DFT results

Crystal & Space group & System & Functional & Remark & Result \\
\hline
anatase TiO2 & - & O-site N, net spin 1 μB at charge 0 and 0 μB at charge -1 & DFT-r2SCAN & one charge is never the lowest (negative U); such values missed their lab check & lattice relaxation energy in charge state 0, starting from the relaxed structure of charge state -1 0.93 eV; electron–phonon coupling strength (Huang–Rhys factor) in charge state 0, from the geometry of charge state -1 17; effective phonon energy at charge 0, 0/-1 configuration coordinate 47 meV; lattice relaxation energy in charge state -1, starting from the relaxed structure of charge state 0 1.03 eV; electron–phonon coupling strength (Huang–Rhys factor) in charge state -1, from the geometry of charge state 0 17; effective phonon energy at charge -1, 0/-1 configuration coordinate 53 meV \\
F at a subsurface interstitial site of Cu(100) & - & the most weakly bound atom of an adsorbed layer of 5.1 F atoms/nm² (3 per cell), with the others left on the surface, most stable site 2.15 to 4.3 Å deep & r2SCAN+rVV10 on rescaled rev-vdW-DF2 geometries & the same calculation in rev-vdW-DF2 missed its lab check on pure metals; metastable, as a structure with another adatom moved lies lower & energy relative to adsorbed F 3.18 eV \\
the reaction Ti(CH3NCH2)(N(CH3)2)* → Ti(N(CH3)2)* + CH3NCH2* on Al-terminated Al3Ti(110) precovered with 8.6 C per nm² & - & 1.4 nm² cell & optB88-vdW//rev-vdW-DF2 & the same calculation in rev-vdW-DF2 missed its lab check on clean surfaces' barriers; the surface itself rearranges; the layer rearranges into a higher form than its reference, and a lower one may exist; the layer has a lower arrangement that the search missed; the barrier may be too high, as the path starts above the reactants' lowest state; may include a further rebuilding of the surface & forward barrier Ea,fwd, referenced to the adsorbed reactant 1.59 eV \\
amorphous Al3O3N & - & reaction Al-O + H2 → Al-H + H-O of one molecule with one Al-O bond, at one 1.79 Å bond picked as typical, with the attacked Al bonded to 2 O and 2 N, and the leaving O to 3 Al at angles of 119° and 139° to the bond & r2SCAN+rVV10 & a learned potential made the glass & ZPE(pre-reaction complex) − ZPE(free molecule) − ZPE(empty glass) 0.24 eV \\
amorphous In-Ga-Zn-O (In:Ga:Zn = 2:1:2) & - & O atom (of a hydroxyl; neighbours Zn at 2.00 Å (which has 4 O), Zn at 2.05 Å (4 O), Zn at 2.06 Å (4 O); H at 0.980 Å; 0.98 Å from the defect) at interstitial H (charge -1; as a hydroxyl; nearest metals Zn at 2.3 Å, Zn at 2.4 Å, In at 2.4 Å, Zn at 2.5 Å and Ga at 3.3 Å) & HSE06 on r2SCAN geometries & such values missed their lab check; a learned potential made the glass; it may ionize in a larger cell; metals trap two of the electrons, and in HSE06 such forms are almost never as stable as charge +1 & ¹⁷O NMR quadrupolar coupling parameter C_Q -5.25 MHz; asymmetry parameter of the nuclear quadrupole interaction 0.31 \\
(2×1)-reconstructed Si(100) carrying one F on every dimer atom & - & etch step (*Ge)(*Si)SiF2 + F(g) → (*Ge)SiF3 + *Si• (F• breaking the Si-Si back bond; once the site has reacted with 1 F2; Ge in place of one of the site's Si neighbours), 1.18 nm² cell & r2SCAN+rVV10 & the path was followed in a higher electronic state & ΔE_ZPE for the reaction, from isolated reactants to product 0.06 eV \\
monoclinic HfO2 & P21/c & W on Hf's site next to Y on Hf's site, charge 0, spin 1/2, about C1 symmetry, nucleus: O with 1 W at 1.93 Å and 2 Hf at 2.16 to 2.17 Å, 1.93 Å from the atom with the most spin & PBEsol on HSE06 geometries & - & ¹⁷O Fermi contact term 3.42 MHz; ¹⁷O dipolar hyperfine coupling T (A∥ = a_iso + 2T) -5.14 MHz; spin density integrated over the atom's Voronoi cell 0.034 electrons \\
gas-phase insertion pathway from CoCl2 + SiF2 to Co(SiClF2)Cl & - & - & ωB97M-V//ωB97X-D3(BJ) & this method missed its lab check on transition metals' reaction enthalpies; a ground state's spin is unsure & ΔrH(298 K) -78.2 kJ mol⁻¹; Gibbs free energy of reaction at 100 °C and 1 bar -25.0 kJ mol⁻¹; Gibbs free energy of reaction at 200 °C and 1 bar -10.4 kJ mol⁻¹; Gibbs free energy of reaction at 300 °C and 1 bar 4.0 kJ mol⁻¹; Gibbs free energy of reaction at 400 °C and 1 bar 18.4 kJ mol⁻¹ \\